Relaxed structures from a DFT study of the Si vacancy at the C core of the 90° Shockley partial in SiC (F-43m)

They can include metastable forms and reference structures, such as a clean host or a free molecule. Learned potentials proposed many of the starting structures, and made any amorphous part.

The defect in the dipole's cell (C288Si287), relaxed in r2SCAN:
575
Lattice="15.0888 -15.1411 0.0158 16.9147 15.1411 -0.0209 0 0 12.3218" pbc="T T T"
C 8.448 -7.866 0.007
C 15.644 -5.363 0.006
C 20.923 -5.393 0.009
Si 22.697 -4.801 0.023
Si 6.6 -4.692 0.007
Si 17.43 -4.738 0.006
C 22.74 -2.926 0.024
C 27.826 -2.898 0.018
C 6.523 -2.802 0.003
C 12.196 -2.819 0.001
C 17.536 -2.849 0.004
Si 2.871 -2.197 0.009
Si 14.035 -2.194 0.005
Si 19.335 -2.231 -0.001
C 2.612 -0.31 0.03
C 14.3 -0.311 0.008
Si 0.808 0.322 0.003
Si 16.103 0.323 0
Si 6.05 0.36 0.016
C 16.286 2.211 0.003
C 11.074 2.347 -0.005
Si 18.091 2.838 0
Si 23.571 2.778 0.02
Si 12.827 2.901 0.003
C 18.16 4.73 0.002
C 23.559 4.708 0.001
C 12.869 4.768 0.008
Si 19.958 5.348 0.004
Si 14.631 5.38 0.005
Si 25.364 5.353 -0.01
C 9.339 7.242 0.001
C 19.971 7.249 0
C 14.635 7.258 0.009
Si 11.1 7.861 0.025
Si 16.4 7.888 0.001
Si 21.759 7.888 0.001
C 16.36 9.776 -0.003
C 21.731 9.79 -0.008
Si 12.817 10.368 0.012
Si 18.126 10.408 -0.009
C 18.026 12.298 -0.016
Si 14.457 12.914 -0.014
Si 10.917 0.502 0.14
C 11.071 9.729 0.057
Si 24.482 -2.279 0.191
C 25.13 -0.455 0.516
Si 8.815 0.505 1.166
C 26.508 -0.461 1.302
C 9.41 -2.729 1.447
C 13.056 -12.93 1.539
Si 14.818 -12.294 1.546
C 14.741 -10.405 1.545
C 20.032 -10.371 1.531
Si 11.154 -9.775 1.543
Si 16.508 -9.774 1.546
C 11.142 -7.866 1.541
C 16.49 -7.889 1.545
C 21.775 -7.888 1.541
Si 18.258 -7.261 1.545
Si 12.938 -7.243 1.545
C 18.282 -5.384 1.546
C 7.551 -5.294 1.543
C 12.97 -5.344 1.546
Si 20.054 -4.78 1.55
Si 9.368 -4.656 1.505
Si 14.774 -4.726 1.547
C 20.122 -2.909 1.545
C 14.88 -2.834 1.55
Si 16.698 -2.205 1.544
Si 11.339 -2.148 1.527
C 22.076 -0.509 1.489
C 16.951 -0.32 1.534
Si 18.787 0.303 1.512
Si 30.165 0.317 1.51
C 3.262 2.226 1.531
C 13.652 2.222 1.543
C 18.979 2.192 1.532
C 8.451 2.318 1.466
Si 20.821 2.785 1.532
Si 26.329 2.796 1.52
Si 4.984 2.9 1.516
Si 10.203 2.948 1.526
Si 15.431 2.851 1.543
C 15.499 4.738 1.544
C 20.86 4.696 1.54
C 26.281 4.719 1.524
C 10.221 4.796 1.541
Si 6.698 5.397 1.509
Si 11.99 5.385 1.547
Si 17.279 5.366 1.541
C 17.292 7.258 1.541
C 22.672 7.25 1.542
Si 13.745 7.878 1.549
Si 19.073 7.888 1.538
C 19.04 9.785 1.533
Si 15.457 10.398 1.537
Si 20.82 10.43 1.532
C 15.362 12.285 1.524
Si 17.103 12.931 1.522
C 16.879 14.822 1.516
Si 23.545 -7.296 1.555
Si 7.548 -7.226 1.553
C 23.534 -5.448 1.566
Si 25.273 -4.814 1.633
C 3.822 -2.814 1.552
Si 21.896 -2.342 1.558
Si 26.929 -2.308 1.563
Si 5.608 -2.145 1.566
C 5.335 -0.258 1.612
C 11.76 -0.296 1.591
Si 3.479 0.341 1.562
Si 13.504 0.331 1.562
C 24.498 2.343 1.57
Si 22.667 5.322 1.555
C 11.986 7.249 1.559
C 13.707 9.756 1.551
C 25.224 -2.957 1.728
C 9.094 -0.276 2.894
Si 8.601 -2.102 3.02
C 29.257 -0.33 3.006
Si 21.425 0.237 3.032
Si 27.372 0.28 2.958
C 27.251 2.176 3.047
Si 7.58 2.945 3.015
C 7.582 4.799 3.044
C 15.716 -12.927 3.085
Si 17.466 -12.289 3.09
C 12.057 -10.415 3.082
C 17.396 -10.406 3.086
Si 13.84 -9.78 3.084
Si 19.15 -9.767 3.081
C 8.446 -7.879 3.089
C 13.825 -7.885 3.084
C 19.129 -7.897 3.085
Si 15.609 -7.258 3.085
Si 20.893 -7.285 3.084
Si 10.24 -7.224 3.079
C 15.643 -5.368 3.086
C 20.894 -5.432 3.092
C 10.258 -5.297 3.068
Si 22.66 -4.86 3.104
Si 12.082 -4.7 3.086
Si 17.428 -4.742 3.086
Si 6.652 -4.636 3.09
C 22.645 -3.039 3.107
C 17.53 -2.853 3.085
C 27.831 -2.891 3.099
C 12.165 -2.802 3.096
C 6.645 -2.669 3.089
Si 2.864 -2.199 3.086
Si 14.025 -2.189 3.092
Si 19.323 -2.238 3.083
C 2.621 -0.309 3.084
C 14.301 -0.306 3.114
C 19.584 -0.349 3.067
Si 0.82 0.322 3.067
Si 10.867 0.348 3.092
Si 16.112 0.323 3.088
C 21.699 2.122 3.088
C 11.018 2.239 3.061
C 16.293 2.211 3.08
C 5.825 2.349 3.067
Si 23.571 2.687 3.142
Si 18.098 2.836 3.073
Si 29.041 2.825 3.054
Si 12.793 2.857 3.078
C 12.848 4.739 3.085
C 18.166 4.731 3.077
C 23.565 4.658 3.107
Si 19.965 5.349 3.076
Si 25.362 5.332 3.073
Si 9.344 5.399 3.076
Si 14.62 5.365 3.083
C 14.628 7.247 3.086
C 9.337 7.251 3.086
C 19.981 7.258 3.076
Si 11.102 7.855 3.103
Si 16.396 7.882 3.08
Si 21.775 7.901 3.078
C 11.08 9.71 3.129
C 16.356 9.771 3.076
C 21.763 9.827 3.071
Si 12.816 10.366 3.094
Si 18.122 10.405 3.071
C 18.021 12.295 3.062
Si 14.452 12.922 3.053
Si 6.014 0.498 3.214
Si 24.302 -2.313 3.288
C 23.709 -0.68 4.15
Si 8.108 0.509 4.251
C 22.252 -0.542 4.519
C 26.703 -0.38 4.544
C 13.041 -12.936 4.616
Si 14.811 -12.301 4.624
C 14.736 -10.41 4.626
C 20.031 -10.369 4.631
Si 11.152 -9.78 4.622
Si 16.505 -9.778 4.626
C 11.141 -7.871 4.618
C 16.486 -7.892 4.626
C 21.777 -7.888 4.625
Si 18.256 -7.264 4.625
Si 23.545 -7.289 4.643
Si 7.545 -7.232 4.629
Si 12.936 -7.247 4.622
C 12.97 -5.351 4.621
C 18.277 -5.387 4.628
C 7.549 -5.3 4.628
Si 20.048 -4.787 4.631
Si 9.364 -4.661 4.62
Si 14.773 -4.73 4.625
C 20.105 -2.918 4.636
C 3.805 -2.833 4.62
C 14.883 -2.841 4.626
C 9.402 -2.733 4.618
Si 21.864 -2.372 4.637
Si 26.943 -2.271 4.632
Si 16.696 -2.208 4.625
Si 5.573 -2.146 4.626
C 16.946 -0.322 4.622
Si 3.417 0.333 4.644
Si 13.44 0.342 4.649
Si 18.755 0.307 4.606
Si 30.146 0.311 4.564
C 3.255 2.226 4.62
C 13.64 2.224 4.622
C 18.963 2.197 4.614
C 8.441 2.319 4.55
Si 15.428 2.847 4.618
Si 20.794 2.801 4.612
Si 26.341 2.805 4.619
Si 4.98 2.905 4.619
Si 10.197 2.901 4.6
C 15.496 4.735 4.622
C 20.85 4.705 4.618
C 26.282 4.71 4.611
C 10.217 4.767 4.611
Si 22.658 5.325 4.63
Si 6.7 5.395 4.596
Si 11.984 5.374 4.628
Si 17.279 5.363 4.618
C 11.984 7.241 4.639
C 17.29 7.254 4.619
C 22.669 7.25 4.619
Si 13.744 7.871 4.628
Si 19.071 7.882 4.615
C 13.709 9.747 4.627
C 19.035 9.777 4.61
Si 15.457 10.398 4.614
Si 20.814 10.42 4.609
C 15.361 12.288 4.598
Si 17.104 12.931 4.598
C 16.883 14.824 4.579
C 23.539 -5.437 4.653
Si 25.291 -4.822 4.687
C 25.265 -2.972 4.74
Si 11.296 -2.152 4.651
C 5.162 -0.284 4.68
C 11.578 -0.268 4.695
C 24.562 2.115 4.718
Si 24.985 0.259 5.038
C 7.826 -0.284 5.962
C 10.271 -5.326 6.148
Si 8.318 -2.137 6.092
C 19.61 -0.345 6.126
C 29.357 -0.338 6.12
Si 21.464 0.246 6.095
Si 27.565 0.261 6.079
C 21.686 2.146 6.141
C 5.876 2.254 6.144
Si 29.045 2.831 6.147
Si 7.59 2.931 6.103
C 7.581 4.786 6.13
C 18.026 12.297 6.143
Si 14.464 12.908 6.141
C 15.71 -12.928 6.166
Si 17.46 -12.288 6.17
C 12.055 -10.414 6.165
C 17.396 -10.401 6.167
Si 13.838 -9.778 6.167
Si 19.149 -9.748 6.163
C 8.444 -7.881 6.17
C 13.823 -7.883 6.165
C 19.136 -7.875 6.165
Si 15.607 -7.256 6.167
Si 20.906 -7.262 6.166
Si 10.241 -7.239 6.159
C 15.641 -5.366 6.168
C 20.924 -5.391 6.173
Si 22.697 -4.796 6.194
Si 6.599 -4.694 6.167
Si 12.089 -4.714 6.161
Si 17.427 -4.739 6.168
C 22.746 -2.914 6.199
C 27.836 -2.912 6.169
C 6.523 -2.804 6.164
C 12.194 -2.822 6.162
C 17.527 -2.85 6.17
Si 2.871 -2.197 6.168
Si 14.032 -2.197 6.165
Si 19.321 -2.23 6.167
C 2.612 -0.31 6.19
C 14.297 -0.313 6.166
Si 0.808 0.32 6.16
Si 16.098 0.322 6.154
Si 6.05 0.359 6.177
C 16.285 2.21 6.159
C 27.267 2.157 6.153
C 11.075 2.347 6.155
Si 23.539 2.747 6.209
Si 18.089 2.838 6.154
Si 12.827 2.901 6.162
C 18.159 4.73 6.159
C 23.553 4.674 6.174
C 12.868 4.768 6.168
Si 19.956 5.347 6.158
Si 25.354 5.33 6.154
Si 9.346 5.385 6.151
Si 14.631 5.38 6.165
C 9.34 7.239 6.162
C 19.969 7.248 6.157
C 14.635 7.258 6.168
Si 11.101 7.855 6.183
Si 16.4 7.888 6.16
Si 21.758 7.884 6.157
C 11.075 9.719 6.212
C 16.359 9.775 6.155
C 21.73 9.787 6.151
Si 12.821 10.359 6.168
Si 18.125 10.407 6.15
Si 24.516 -2.309 6.331
Si 10.917 0.502 6.299
C 25.094 -0.488 6.825
Si 8.815 0.504 7.327
C 26.609 -0.489 7.495
C 9.409 -2.73 7.608
C 8.452 2.317 7.627
C 13.055 -12.934 7.699
Si 14.817 -12.295 7.706
C 14.741 -10.406 7.706
C 20.033 -10.371 7.692
Si 11.134 -9.8 7.706
Si 16.508 -9.773 7.706
C 11.131 -7.883 7.703
C 16.492 -7.886 7.706
C 21.777 -7.887 7.702
Si 12.931 -7.252 7.706
Si 18.262 -7.255 7.706
Si 23.547 -7.297 7.716
Si 7.546 -7.228 7.712
C 23.541 -5.45 7.728
C 12.965 -5.351 7.708
C 18.29 -5.373 7.708
C 7.549 -5.295 7.703
Si 20.064 -4.76 7.712
Si 9.367 -4.658 7.666
Si 14.77 -4.729 7.709
C 20.144 -2.876 7.709
C 3.821 -2.814 7.712
C 14.874 -2.837 7.712
Si 21.919 -2.282 7.725
Si 26.963 -2.329 7.724
Si 16.69 -2.206 7.707
Si 5.607 -2.145 7.726
Si 11.338 -2.149 7.688
C 22.17 -0.391 7.669
C 16.93 -0.319 7.696
Si 3.478 0.341 7.722
Si 13.504 0.33 7.722
Si 18.749 0.308 7.674
Si 30.173 0.313 7.667
C 3.262 2.226 7.692
C 13.652 2.222 7.704
C 18.962 2.196 7.693
Si 26.271 2.732 7.7
Si 20.796 2.803 7.695
Si 4.985 2.901 7.676
Si 10.203 2.947 7.687
Si 15.431 2.85 7.704
C 15.498 4.738 7.705
C 20.85 4.707 7.699
C 26.247 4.671 7.69
C 10.222 4.794 7.702
Si 22.657 5.33 7.714
Si 6.699 5.398 7.67
Si 11.99 5.384 7.708
Si 17.279 5.366 7.701
C 11.987 7.248 7.721
C 17.291 7.258 7.701
C 22.669 7.253 7.7
Si 13.746 7.876 7.71
Si 19.072 7.888 7.697
C 13.709 9.753 7.712
C 19.039 9.785 7.693
Si 15.458 10.396 7.698
Si 20.819 10.43 7.69
C 15.365 12.282 7.684
Si 17.105 12.929 7.682
C 16.885 14.821 7.675
Si 25.287 -4.833 7.791
C 5.334 -0.258 7.772
C 11.759 -0.297 7.751
C 24.383 2.114 7.8
C 25.258 -2.989 7.881
Si 23.915 0.238 8.046
C 9.095 -0.276 9.055
Si 27.416 0.273 9.117
C 15.718 -12.927 9.245
C 12.056 -10.416 9.242
C 17.398 -10.404 9.246
Si 13.839 -9.779 9.244
Si 19.152 -9.764 9.242
C 8.444 -7.876 9.249
C 13.826 -7.884 9.244
C 19.133 -7.891 9.245
Si 15.61 -7.256 9.246
Si 20.896 -7.279 9.244
Si 10.239 -7.225 9.24
C 15.645 -5.366 9.246
C 10.257 -5.298 9.229
Si 12.081 -4.7 9.247
Si 17.43 -4.737 9.247
Si 6.652 -4.634 9.249
C 17.532 -2.85 9.246
C 6.645 -2.667 9.249
Si 2.863 -2.2 9.247
Si 19.322 -2.228 9.245
Si 8.601 -2.102 9.181
C 2.62 -0.309 9.246
C 19.548 -0.339 9.227
C 29.284 -0.332 9.171
Si 0.819 0.322 9.229
Si 21.342 0.264 9.194
C 11.019 2.238 9.223
C 16.29 2.212 9.244
C 27.253 2.173 9.211
C 5.825 2.349 9.228
Si 18.093 2.839 9.24
Si 29.039 2.826 9.212
Si 7.581 2.945 9.176
Si 12.794 2.857 9.24
C 12.848 4.739 9.248
C 18.163 4.734 9.24
C 7.582 4.798 9.204
Si 25.356 5.338 9.235
Si 9.345 5.398 9.237
Si 14.621 5.365 9.246
Si 19.961 5.355 9.241
C 9.339 7.25 9.247
C 14.628 7.248 9.249
C 19.979 7.262 9.237
Si 16.396 7.883 9.242
Si 21.772 7.909 9.237
C 16.356 9.771 9.239
C 21.761 9.831 9.23
Si 18.122 10.405 9.233
C 18.021 12.295 9.224
Si 14.46 12.919 9.219
Si 17.467 -12.288 9.25
C 20.903 -5.421 9.25
Si 22.668 -4.849 9.259
C 22.674 -3.022 9.259
C 27.843 -2.9 9.271
C 12.164 -2.802 9.258
Si 14.023 -2.189 9.255
C 14.298 -0.306 9.278
Si 10.868 0.348 9.254
Si 16.106 0.324 9.255
C 21.665 2.155 9.256
Si 23.536 2.774 9.322
C 23.548 4.693 9.273
Si 11.105 7.853 9.268
C 11.085 9.707 9.298
Si 12.822 10.362 9.261
Si 24.353 -2.342 9.433
Si 6.014 0.498 9.375
C 23.841 -0.506 9.897
Si 8.108 0.51 10.412
C 22.315 -0.509 10.574
C 26.736 -0.363 10.696
Si 30.149 0.313 10.732
C 8.441 2.319 10.711
C 16.884 14.824 10.746
C 13.046 -12.933 10.774
Si 14.815 -12.299 10.783
C 14.74 -10.408 10.785
C 20.032 -10.367 10.791
Si 11.158 -9.77 10.782
Si 16.508 -9.775 10.786
C 11.145 -7.864 10.779
C 16.49 -7.888 10.786
C 21.779 -7.885 10.784
Si 18.26 -7.258 10.785
Si 23.548 -7.287 10.801
Si 7.545 -7.223 10.789
Si 12.939 -7.243 10.783
C 18.285 -5.38 10.787
C 23.543 -5.435 10.809
C 7.55 -5.295 10.788
C 12.973 -5.348 10.782
Si 20.059 -4.774 10.788
Si 9.365 -4.658 10.781
Si 14.776 -4.728 10.786
C 20.131 -2.899 10.787
C 3.805 -2.832 10.781
C 14.885 -2.839 10.787
C 9.402 -2.731 10.779
Si 21.901 -2.338 10.78
Si 26.947 -2.259 10.797
Si 11.296 -2.15 10.813
Si 16.698 -2.205 10.787
Si 5.573 -2.145 10.787
C 5.162 -0.284 10.842
C 16.946 -0.32 10.79
Si 3.417 0.333 10.805
Si 13.44 0.342 10.813
Si 18.754 0.312 10.776
C 3.255 2.227 10.781
C 13.64 2.224 10.785
C 18.961 2.202 10.784
Si 15.428 2.848 10.783
Si 20.79 2.812 10.786
Si 26.352 2.829 10.775
Si 4.981 2.906 10.78
Si 10.197 2.902 10.761
C 15.496 4.736 10.785
C 20.848 4.716 10.785
C 26.288 4.728 10.769
C 10.217 4.768 10.773
Si 6.701 5.396 10.755
Si 11.984 5.375 10.791
Si 17.279 5.364 10.782
Si 22.651 5.354 10.793
C 11.984 7.242 10.805
C 17.29 7.255 10.781
C 22.666 7.269 10.78
Si 13.745 7.872 10.792
Si 19.072 7.884 10.779
C 13.71 9.748 10.796
C 19.036 9.778 10.772
Si 15.457 10.399 10.779
Si 20.814 10.421 10.771
C 15.362 12.29 10.767
Si 17.105 12.932 10.763
Si 25.293 -4.813 10.854
C 25.262 -2.954 10.917
C 11.578 -0.267 10.857
C 24.569 2.17 10.855
Si 24.989 0.309 11.083
C 7.826 -0.284 12.122
Si 21.572 0.245 12.219
Si 27.55 0.291 12.237
C 15.711 -12.927 12.327
Si 17.46 -12.287 12.331
C 12.066 -10.402 12.323
C 17.397 -10.4 12.328
Si 13.846 -9.772 12.326
Si 19.15 -9.748 12.323
C 13.828 -7.877 12.325
C 19.136 -7.876 12.326
Si 15.611 -7.253 12.327
Si 20.906 -7.264 12.324
Si 10.247 -7.228 12.32
C 10.274 -5.319 12.308
Si 12.093 -4.709 12.322
Si 8.319 -2.136 12.253
C 19.65 -0.347 12.277
C 29.342 -0.332 12.291
C 21.724 2.146 12.3
C 27.288 2.185 12.304
C 5.876 2.254 12.305
Si 29.06 2.843 12.301
Si 7.59 2.932 12.263
C 7.581 4.788 12.29
Si 9.346 5.387 12.311
